Computed values

crystal, symmetry, case, method, remark, result, measured
LaY5Al4(110) surface, #123, 10.0 Å film, r2SCAN+rVV10, doubtful, density of states within about 0.2 eV of the Fermi energy 0.721 states/eV per atom, -
Mg2Pd3Sn3(10-11) surface, #193, 10.9 Å film, DFT (r2SCAN), -, density of states within about 0.2 eV of the Fermi energy 0.376 states/eV per atom, -
ScPdCuSn, #216, "neutral H_i, 32-atom cell, from the pure elements", DFT (r2SCAN), -, defect formation energy 0.59 eV, -
BaCa3Pd(100) surface, #107, 5.7 Å film, DFT (PBEsol), -, specific surface energy 0.47 J m⁻², -
2H-zinc selenide, -, "Fe_Zn, 5.56% Fe", hybrid DFT (HSE06), doubtful, calculated maximum gap around the Fermi energy 2.456 eV; calculated HOMO-LUMO energy gap ΔEHL 2.456 eV, "undoped ZnSe (wurtzite, P63mc): band gap = 2.83 eV (300 K)"
HfRhCoGa(110) surface, #216, 8.6 Å film, MS0, doubtful: it includes the strain energy of another functional's geometry, specific surface energy 2.10 J m⁻², -
Y3MnAl3Ge2(10-10) surface, #189, 11.9 Å film, hybrid DFT (HSE06), not the ground state, work function Φ 2.90 eV, -
SnSi3C, #160, -, r2SCAN+SOC, -, calculated bandgap 0.00 eV, -
Sc4IrZn3, #123, "neutral Vac_Ir, 32-atom cell", hybrid DFT (HSE06), -, density of states within about 0.4 eV of the Fermi energy 0.445 states/eV per atom, -
Hf3ZrC2Sn2(11-20) surface, #156, 5.0 Å film, DFT (r2SCAN), -, average nearest-neighbour interatomic distance 2.368 Å; film thickness (nucleus to nucleus) 3.312 Å; min. internuclear distance 2.127 Å, -
RuH, Fm-3m, "(001) surface, 11.9 Å film", hybrid DFT (HSE06), -, calculated bandgap 0.00 eV, -
Ba2HfSe4, P21/m, "Zr substituting for Hf, 1 in 4", PET-OMat-S (machine-learned potential), -, substitution energy 0.02 eV, -
CaPtGe(001) surface, #14, 10.5 Å film, r2SCAN+SOC, -, work function Φ 3.79 eV, -
NaAgZn2In2S6, #6, -, DFT (r2SCAN), -, electron effective mass m* 0.20 mₑ, -
Sn6GeSi9, #8, "P_Si (site 8 of 9), 1 in 27", DFT (r2SCAN), -, substitution energy 0.42 eV, -
V2Sn3Te10, #12, -, hybrid DFT (HSE06), doubtful: it includes the strain energy of another functional's geometry, formation energy per atom -0.25 eV/atom, -